We ran rev-vdW-DF2 on the band of the scissor of GeH2 bonded to Ge and Si (mixed with the scissor of GeH2 bonded to Ge; one mode per cell) at the reacting site after the step Ge2H6(g) → Ge2H5* + H* (at neighbouring atoms of two dimers in one row (bare Si and bare Si)) on clean 2×1-reconstructed Si(001) surface (supercell cross-section 2.4 nm²) (remark: not checked against measurements; the product may have lower forms) and found that its infrared intensity (per cell, field normal to the surface) is 34 km/mol. We ran RPBE//r2SCAN+rVV10 on rearranged, initially bare β-Ga2O3(010) with 10.2 O/nm² each replaced by 2 F (1.37 nm^2 surface supercell) (remark: a rebuilt layer, which a real surface needn't reach) and found that its shift of the vacuum level from the unmodified surface (against the potential deep in the slab) is 0.82 eV. We ran ωB97M-V//r2SCAN+rVV10 on the reaction O-H* + IiPr → O* and (IiPr·H)* (IiPr = 1,3-diisopropylimidazol-2-ylidene) on SiOCH, modeled as methylated amorphous SiO2 with 2.8 Si-CH3 and 1.4 OH per nm² (simulation cell cross-section 1.45 nm²) (remark: not checked against measurements; one patch of a glass that a learned potential made; the slab may have a lower form) and found that its reaction energy (from the separated reactants to the adsorbed products) is -1.56 eV. We ran G0W0 from r2SCAN + r2SCAN relaxation energies on an interstitial nitrogen atom (N_i) in 4H-CSi (remark: a lower state may be missing; a charge may not be stable; the host's gap may be too narrow; not converged with the cell's size; not checked against measurements) and found that its transition level above valence band (+2/+1) is 0.18 eV. We ran PBE0-D3(BJ)//ωB97X-D3(BJ) on IrH(CO)3 + HCl → IrH2Cl(CO)3 (gas phase, oxidative addition) (remark: the same calculation in ωB97M-V missed its lab check on transition metals' reaction enthalpies) and found that its reaction enthalpy at 298 K is -81.2 kJ/mol. When the loss of Cl⁻ from TaF4Cl on gas-phase electron attachment to leave neutral TaF4 is calculated with ωB97M-V//ωB97X-D3(BJ) (remark: not checked against measurements), the thermochemical threshold energy at 0 K is 0.66 eV. When the aluminum self-interstitial (Al_i) in AlAu (space group No. 11) (most stable open-site configuration found, dumbbells excluded, monoclinic angle β = 92°) is calculated with RPBE + dilute-defect thermodynamics (remark: not checked against measurements), the effective (Arrhenius) formation energy at 300 °C (stoichiometric crystal) is 1.71 eV, the effective (Arrhenius) formation energy at 300 °C (0.2 at.% excess Al) is 1.37 eV and the effective (Arrhenius) formation energy at 300 °C (0.2 at.% excess Au) is 2.27 eV. When the CH3C(O)CHCCH2 adsorbate on a Sc/Si-terminated ScSi(010) slab (bulk axes c < a < b) is calculated with RPBE//rev-vdW-DF2 (remark: the same calculation in rev-vdW-DF2 missed its lab check; the program warned about an electronic state), the adsorption energy (negative if bound) is -2.54 eV and the formation energy (against CH4(g), H2O(g) and H2(g)) is 5.22 eV. We ran LAK + Landauer transport on interstitial C at the Σ7 (321)[-111] symmetric tilt grain boundary in CsCl-type NiAl (3.26 solute atoms per nm²) (remark: the same calculation in r2SCAN missed its lab check on pure metals' clean boundaries; may not be converged) and found that its specific resistance added to the clean boundary's is 0.082 fΩ m², its specific resistance is 0.872 fΩ m², its mean electron reflection probability is 47.6 % and its Landauer conductance per area is 0.5461 ×10¹⁵ S/m². We ran hybrid DFT (HSE06) on Gd-substituted wurtzite GaN (4.17% cation-site substitution) (stress-free, Ga46Gd2N48 SQS supercell, one configuration, monodomain) (remark: not checked against measurements) and found that its piezoelectric constant e33 is 0.86 C/m², its piezoelectric constant e31 is -0.43 C/m², its piezoelectric constant e15 is -0.31 C/m² and its piezoelectric constant e31,f of a clamped film is -0.67 C/m². We ran ωB97X-D3(BJ) on gaseous SiCl2I⁺ (singlet, cation of: dichloroiodosilyl radical) and found that its Hirshfeld charge on the Si atom is 0.51 e, its Hirshfeld charge on each Cl atom is 0.10 e and its Hirshfeld charge on the I atom is 0.29 e. We ran B2GP-PLYP-D3(BJ)//ωB97X-D3(BJ) on the gas-phase dissociative ionization e⁻ + SiF2(OEt) → SiF(OEt)⁺ + F + 2 e⁻ (remark: not checked against measurements) and found that its thermochemical threshold energy at 0 K is 13.74 eV. We ran r2SCAN+rVV10 on the etch reaction 1/2 Cu2O(s) + Htfac(g) → Cu(tfac)(g) + 0.5 H2O(g) (tfac = trifluoroacetylacetonate) of Cu2O bulk phase (space group Pn-3m) and found that its overall reaction energy per atom removed is 1.96 eV. When a Zn atom (bonded to 4 O at 1.96 to 2.02 Å) in amorphous In-Ga-Zn oxide (In:Ga:Zn = 1:3:2) (defect-free, quenched sample 2) is calculated with HSE06 on r2SCAN geometries (remark: such values missed their lab check; a learned potential made the glass), the quadrupole coupling C_Q of ⁶⁷Zn is 13.5 MHz. We ran DFT (r2SCAN) on an In atom (bonded to 5 O; 4.00 Å from the defect) at an O vacancy holding one H (charge +1; as H on metal; the missing O was bonded to 1 In and 3 Zn; nearest metals Zn at 1.9 Å, Zn at 2.0 Å, In at 2.3 Å, Zn at 2.4 Å and Zn at 3.1 Å) in In-Zn-O in the amorphous phase (In:Zn at. ratio 1:3) (remark: such values missed their lab check, which had only other elements; a learned potential made the glass) and found that its quadrupole coupling C_Q of ¹¹⁵In is 164 MHz and its field-gradient asymmetry η is 0.63. We ran transition-state theory on rev-vdW-DF2//r2SCAN+rVV10 on RuO4 adsorbed on a full inhibitor layer of butanal (bound by butanal → C4H7O* + ½ H2; 3.8 per nm²) on Ru(0001) (clean surface) (simulation cell cross-section 1.57 nm²) (remark: not checked against measurements; it binds more strongly between the inhibitors; the adsorbed precursor is ionized, so this holds only at about one per cell; with estimated vibrations) and found that its Arrhenius activation energy of molecular desorption (250 °C) is 0.80 eV, its log10 of the rate constant of molecular desorption in s⁻¹ (150 °C) is 5.8, its log10 of the rate constant of molecular desorption in s⁻¹ (250 °C) is 7.7 and its log10 of the rate constant of molecular desorption in s⁻¹ (350 °C) is 8.9. When Cl solute at the Σ5(210)[001] STGB in bcc Mo (one segregated atom for every 0.89 nm² of boundary) is calculated with DFT (PBEsol) (remark: the same calculation in r2SCAN missed its lab check), the segregation energy from a substitutional site in bulk Mo (negative if bound) (most stable site) is -2.35 eV. When an H atom (neighbours In at 1.87 Å (which has 4 O), Zn at 1.88 Å (3 O), Zn at 2.23 Å (4 O); nearest O at 2.46 and 2.58 Å) at an O vacancy holding one H (charge +1; as H on metal; the missing O was bonded to 2 In and 2 Zn; nearest metals In at 2.0 Å, Zn at 2.2 Å, Zn at 2.2 Å, In at 2.6 Å and Zn at 3.2 Å) in amorphous form of InGaZnO4 is calculated with DFT (r2SCAN) (remark: such values missed their lab check, which had only other elements; a learned potential made the glass), the quadrupole coupling C_Q of ²H is -0.033 MHz and the field-gradient asymmetry η is 0.81. When L21 AlNi2Zr (r2SCAN-relaxed structure) is calculated with PBEsol + Boltzmann transport with a constant mean free path (remark: the same calculation in r2SCAN missed its lab check; the lattice has imaginary phonons at 295 K in one or more functionals), the ordinary weak-field Hall coefficient at 295 K (negative if electron-like) is 0.075 ×10⁻¹⁰ m³/C. We ran DD-PBE0 + transition-state theory with r2SCAN prefactors on interstitial H in amorphous In-Zn oxide (In:Zn = 1:2) (mean over sites) (remark: a learned potential made the glass; not checked against measurements; in r2SCAN it would probably ionise first at some sites; a larger cell would probably lower r2SCAN's barrier at some sites) and found that its log10 of the lowest-barrier hop's rate per second (charge -1, H moves among the metals, at 100 °C) is 3.8, its log10 of the lowest-barrier hop's rate per second (charge -1, H moves among the metals, at 250 °C) is 6.4 and its log10 of the lowest-barrier hop's rate per second (charge -1, H moves among the metals, at 400 °C) is 7.9. We ran CCSD(T)//ωB97X-D3(BJ) on the gas-phase dissociative ionization e⁻ + As(vinyl) → As⁺ + C2H3 + 2 e⁻ (remark: not checked against measurements; an atom's spin-orbit lowering may be too small) and found that its thermochemical threshold energy at 0 K is 12.53 eV. When the aqueous Ge(OH)2F-OGe(OH)3 + HCl reaction (Ge–O cleavage, GeO2 cluster model) (1 M pre-complexed etchant, +3 explicit H2O, associative route) is calculated with ωB97M-V/SMD//B3LYP-D4 (remark: this method missed its lab check), the electronic energy of the reactant complex relative to the separated reactants is -61.6 kJ/mol, the electronic energy of the first transition state relative to the separated reactants (Ge-Cl forms) is -57.2 kJ/mol, the electronic energy of the first intermediate relative to the separated reactants (adduct) is -73.7 kJ/mol, the electronic energy of the second transition state relative to the separated reactants (H transfer) is -57.0 kJ/mol, the electronic energy of the second intermediate relative to the separated reactants (adduct) is -64.9 kJ/mol and the electronic energy of the third transition state relative to the separated reactants (Ge-O breaks) is -46.1 kJ/mol. We ran r2SCAN + Boltzmann transport with a constant mean free path on Au4CaCd2 (space group No. 139) (r2SCAN-relaxed structure) (remark: this method missed its lab check; a component's sign depends on the scattering that is assumed; the bands' parts of the mean Hall coefficient nearly cancel, so unequal scattering could change even its sign) and found that its ordinary weak-field Hall coefficient at 295 K (negative if electron-like) (field along a) is -0.205 ×10⁻¹⁰ m³/C, its ordinary weak-field Hall coefficient at 295 K (negative if electron-like) (field along c) is 1.79 ×10⁻¹⁰ m³/C and its ordinary weak-field Hall coefficient at 295 K (negative if electron-like) (averaged over directions) is 0.459 ×10⁻¹⁰ m³/C. We ran r2SCAN+rVV10 on one Cr atom on free-standing pristine graphene, at 6% biaxial tension (at its final position after adsorption) and found that its Bader charge of Cr is 0.65 e and its shortest Cr-C distance is 2.45 Å.